Computed values

| crystal | system | functional | remark | result |
|---|---|---|---|---|
| amorphous indium gallium zinc oxide with an atomic ratio of In:Ga:Zn = 2:1:2 | In atom (bonded to 5 O and 1 H; to 6 O without the defect; 2.16 Å from the defect) at an O vacancy holding one H (charge +1; as H on metal; the missing O was bonded to 2 In, 1 Ga and 1 Zn; nearest metals Zn at 1.9 Å, In at 2.2 Å, Ga at 2.4 Å, In at 2.6 Å and Zn at 3.1 Å) | LAK on r²SCAN geometries | such values missed their lab check, which had only other elements; a learned potential made the glass | quadrupole coupling constant C_Q of ¹¹⁵In 216 MHz |
| amorphous InGaZnO$_4$ | In atom (with a share of the trapped electrons; neighbours O at 2.11, 2.18, 2.18 and 2.46 Å; nearest metal In at 2.84 Å; 4.25 Å from the defect) at interstitial H (charge -1; as a hydroxyl; nearest metals Zn at 2.4 Å, Zn at 2.5 Å, In at 2.6 Å, Zn at 3.0 Å and Ga at 3.4 Å) | LAK on r²SCAN geometries | such values missed their lab check, which had only other elements; a learned potential made the glass; metals trap two of the electrons, and in HSE06 such forms are almost never as stable as charge +1 | quadrupole coupling constant C_Q of ¹¹⁵In -235 MHz; η$_Q$ 0.44 |
| amorphous InGaO_x (In/Ga = 3/1) | In atom (neighbours O at 2.17, 2.20, 2.24, 2.26, 2.27 and 2.33 Å; nearest metal Ga at 2.94 Å; 1.98 Å from the defect) at an O vacancy (charge +2; the missing O was bonded to 4 In; nearest metals In at 2.0 Å, In at 2.2 Å, In at 2.3 Å, In at 3.0 Å and Ga at 3.2 Å) | r2SCAN | such values missed their lab check, which had only other elements; a learned potential made the glass; the sign means little, as η is near 1 | quadrupole coupling constant C_Q of ¹¹⁵In -92 MHz; η$_Q$ 0.99 |
| amorphous indium gallium zinc oxide with an atomic ratio of In:Ga:Zn = 10:1:1 | In atom (bonded to 5 O at 2.01 to 2.23 Å), undefected host, quenched structure no. 3 | r²SCAN with semicore states | such values missed their lab check, which had only other elements; a learned potential made the glass; the sign means little, as η is near 1 | quadrupole coupling constant C_Q of ¹¹⁵In -168 MHz |
| amorphous indium gallium zinc oxide with an atomic ratio of In:Ga:Zn = 2:1:1 | In atom (with a share of the trapped electrons; neighbours O at 2.15, 2.19, 2.23, 2.36 and 2.64 Å; nearest metal In at 3.07 Å; 3.87 Å from the defect) at interstitial H (charge -1; as a hydroxyl; nearest metals Ga at 2.5 Å, Ga at 2.6 Å, In at 2.8 Å, Ga at 3.1 Å and Ga at 3.1 Å) | r2SCAN | such values missed their lab check, which had only other elements; a learned potential made the glass; it may ionize in a larger cell; metals trap two of the electrons, and in HSE06 such forms are almost never as stable as charge +1; includes a lasting rearrangement of the glass; the sign means little, as η is near 1 | quadrupole coupling constant C_Q of ¹¹⁵In 207 MHz; η$_Q$ 0.90 |